crystal  case  theory  remark  k<sub>iz</sub> (Maxwellian, T<sub>e</sub> = 2 eV) [m³/s]  k<sub>iz</sub> (Maxwellian, T<sub>e</sub> = 3 eV) [m³/s]  k<sub>iz</sub> (Maxwellian, T<sub>e</sub> = 5 eV) [m³/s]  k<sub>iz</sub> (Maxwellian, T<sub>e</sub> = 10 eV) [m³/s]
gaseous ReS2  name: rhenium disulfide  binary-encounter-Bethe (BEB) theory on Hartree-Fock orbitals with an ωB97M-V threshold  not checked against measurements; Hartree-Fock's electronic state may differ from DFT's  5e-16  3.6e-15  2.1e-14  9.6e-14
gaseous ZnCl(OH)  name: chloro(hydroxo)zinc  binary-encounter-Bethe (BEB) theory on Hartree-Fock orbitals with an ωB97M-V threshold  not checked against measurements  1.3e-16  1.3e-15  9e-15  4.9e-14
gaseous MoCp2(OH)2  name: bis(cyclopentadienyl)dihydroxomolybdenum  binary-encounter-Bethe (BEB) theory on Hartree-Fock orbitals with an ωB97M-V threshold  not checked against measurements; Hartree-Fock's electronic state may differ from DFT's  1.6e-15  8.9e-15  4.6e-14  2.1e-13
gaseous ZnCl2(SMe2)  name: dichloro(dimethyl sulfide)zinc  binary-encounter-Bethe (BEB) theory on Hartree-Fock orbitals with an ωB97M-V threshold  not checked against measurements  3.5e-16  3.2e-15  2.2e-14  1.2e-13
gaseous [TaF5]2  name: tantalum pentafluoride dimer  binary-encounter-Bethe (BEB) theory on Hartree-Fock orbitals with an ωB97M-V threshold  not checked against measurements; its ionization threshold is unsure; Hartree-Fock's electronic state may differ from DFT's  1.3e-17  2.9e-16  4.6e-15  4.7e-14
gaseous Ni(CO)2(PH3)  name: dicarbonyl(phosphine)nickel  binary-encounter-Bethe (BEB) theory on Hartree-Fock orbitals with an ωB97M-V threshold  not checked against measurements; its ionization threshold is unsure; Hartree-Fock's electronic state may differ from DFT's  3.2e-16  2.1e-15  1.3e-14  7.1e-14
gaseous SiHF  name: fluorosilylene  binary-encounter-Bethe (BEB) theory on Hartree-Fock orbitals with an ωB97M-V threshold  not checked against measurements  2e-16  1.4e-15  7.6e-15  3.5e-14
gaseous Si(CH2Ph)F3  name: (benzyl)trifluorosilane  binary-encounter-Bethe (BEB) theory on Hartree-Fock orbitals with an ωB97M-V threshold  not checked against measurements  4.6e-16  3.3e-15  2.1e-14  1.1e-13
gaseous SiMe3(OH)  name: hydroxytrimethylsilane  binary-encounter-Bethe (BEB) theory on Hartree-Fock orbitals with an ωB97M-V threshold  not checked against measurements  1.9e-16  1.8e-15  1.4e-14  8.4e-14
gaseous In(NCO)2  name: bis(isocyanato)indium  binary-encounter-Bethe (BEB) theory on Hartree-Fock orbitals with an ωB97M-V threshold  not checked against measurements  2e-16  1.6e-15  1.1e-14  6.5e-14
gaseous SnMe3F  name: fluorotrimethyltin  binary-encounter-Bethe (BEB) theory on Hartree-Fock orbitals with an ωB97M-V threshold  not checked against measurements  2.6e-16  2.2e-15  1.5e-14  8.5e-14
gaseous Si(NEtMe)(OMe)2  name: (ethylmethylamido)dimethoxosilicon  binary-encounter-Bethe (BEB) theory on Hartree-Fock orbitals with an ωB97M-V threshold  not checked against measurements  6.6e-16  4.2e-15  2.5e-14  1.3e-13
gaseous LaI3  name: lanthanum triiodide  binary-encounter-Bethe (BEB) theory on Hartree-Fock orbitals with an ωB97M-V threshold  not checked against measurements; Hartree-Fock's electronic state may differ from DFT's  1.1e-15  8.2e-15  4.6e-14  1.9e-13
gaseous IrCp(thf)  name: (cyclopentadienyl)(tetrahydrofuran)iridium  binary-encounter-Bethe (BEB) theory on Hartree-Fock orbitals with an ωB97M-V threshold  not checked against measurements; Hartree-Fock's electronic state may differ from DFT's; a ground state's spin is unsure  3.5e-15  1.5e-14  6.1e-14  2.4e-13
gaseous SiH2  name: silylene  binary-encounter-Bethe (BEB) theory on Hartree-Fock orbitals with an ωB97M-V threshold  not checked against measurements  3e-16  2e-15  1.1e-14  4.5e-14
gaseous Si(OH)(OMe)2  name: hydroxodimethoxosilicon  binary-encounter-Bethe (BEB) theory on Hartree-Fock orbitals with an ωB97M-V threshold  not checked against measurements  3.5e-16  2.2e-15  1.4e-14  7.6e-14